DFT results

We ran RPBE on C at the [1-210](10-13) STGB in hcp Ru (tilt axis [1-210], boundary plane (10-13)) (A = 0.67 nm² per solute) (remark: only its sign in r2SCAN was checked against measurements) and found that its Rice-Wang change in work of separation per solute atom, solute at its most stable site on either fracture surface (negative if embrittling) is -0.34 eV.
When the reaction Rh(EtCp)(cod)* → Rh(cyclo[CCH2CH2CHCHCH2CH2CH])(EtCp)* + H* on Rh(211) (cod: 1,5-cyclooctadiene) is calculated with harmonic transition-state theory on r2SCAN+rVV10//rev-vdW-DF2 (remark: the same calculation in rev-vdW-DF2 missed its lab check on barriers; the slab's lower magnetic state isn't used), the base-10 logarithm of the forward reaction rate constant in s⁻¹ at 200 °C is 9.1, the base-10 logarithm of the forward reaction rate constant in s⁻¹ at 300 °C is 9.8, the base-10 logarithm of the forward reaction rate constant in s⁻¹ at 400 °C is 10.3, the log₁₀(k_−1/s⁻¹), reverse step, per site with θ = 1 for each reacting adsorbate, T = 300 °C is 4.7 and the log₁₀ of the surface reaction probability per collision from the gas phase at 300 °C is 0.0.
When an O atom (bonded to 1 In, 1 Ga and 1 Zn; 3.21 Å from the defect) at an O vacancy holding two H (charge +2; as one H on metal and a hydroxyl; the missing O was bonded to 2 In and 2 Zn; nearest metals In at 1.9 Å, In at 2.1 Å, Zn at 2.4 Å, Zn at 3.1 Å and Ga at 3.6 Å) in low-density non-crystalline InGaZnO4 (mass density 5.53 g/cm³) is calculated with DFT (r2SCAN) (remark: not checked against measurements; a learned potential made the glass; without the cell's charged background, about 0.2 eV higher per unit of positive charge; with the core hole its sign may differ), the O 1s binding energy shift without final-state effects, relative to the O average in the defect-free film is 0.33 eV and the O 1s BE shift (initial state only, same atom, defective minus pristine) is 0.21 eV.
We ran harmonic transition-state theory on optB88-vdW//rev-vdW-DF2 on the elementary step SiHCl* + * → SiH* + Cl* on tetragonal MoSi2(112) with Si termination (remark: the same calculation in rev-vdW-DF2 missed its lab check on barriers) and found that its base-10 logarithm of the forward reaction rate constant in s⁻¹ at 200 °C is 9.5, its base-10 logarithm of the forward reaction rate constant in s⁻¹ at 300 °C is 10.0 and its base-10 logarithm of the forward reaction rate constant in s⁻¹ at 400 °C is 10.4.